Simulation summary

Within HSE06, the (010) orthorhombic Zr$_{2}$CrN$_{3}$ surface (Immm) (thickness t = 6.7 Å) (remark: doubtful: it includes the strain energy of another functional's geometry) is found to have a surface energy σ of 1.23 J/m2.
The (001) surface of Mg5Pd6Sn (P2/m) (13.2 Å film) was studied in r2SCAN, where its surface energy σ equals 1.25 J/m2.
the (100) orthorhombic Ba$_{3}$Pd$_{2}$Ga$_{2}$ surface (Immm) (thickness t = 8.7 Å) was studied in vdW-DF-cx (remark: doubtful: it includes the strain energy of another functional's geometry), where its surface energy σ equals 0.84 J/m2.
Within r2SCAN+SOC, the (100) tetragonal CaAuBi$_{2}$ surface (P4/nmm) (thickness t = 11.7 Å) is found to have a surface energy σ of 0.49 J/m2.
the (100) tetragonal NaBTiO$_{4}$ surface (I$\bar{4}$) (thickness t = 4.9 Å) was studied in PBEsol, where its surface energy σ equals 0.49 J/m2.
Within LDA, a (101)-oriented SrGaAlSe₄ surface (P4/nbm) (12.0 Å thick) (remark: doubtful: it includes the strain energy of another functional's geometry) is found to have a surface energy σ of 0.69 J/m2.
Within r2SCAN, the (010) monoclinic Pb$_{4}$SnSe$_{4}$Te surface (Cm) (thickness t = 4.3 Å) is found to have a surface energy σ of 0.21 J/m2.
the (010) orthorhombic TaNiGe surface (Pnma) (thickness t = 5.6 Å) was studied in r2SCAN+rVV10, where its surface energy σ equals 2.76 J/m2.
Within HSE06, the (100) monoclinic ordered In$_{0.5}$Al$_{0.5}$S surface (C2) (thickness t = 20.0 Å) (remark: doubtful: it includes the strain energy of another functional's geometry) is found to have a surface energy σ of -0.06 J/m2.
the (110) cubic SrCaSn surface (F$\bar{4}$3m) (thickness t = 16.3 Å) was studied in r2SCAN, where its surface energy σ equals 0.62 J/m2.
Within GAM, the (11$\bar{2}$0) rhombohedral AcGaF$_{6}$ surface (R$\bar{3}$m) (thickness t = 3.6 Å) (remark: doubtful: it includes the strain energy of another functional's geometry) is found to have a surface energy σ of 0.37 J/m2.
the (100) monoclinic CoNiInSb surface (P2$_{1}$) (thickness t = 9.7 Å) was studied in PBEsol, where its surface energy σ equals 0.82 J/m2.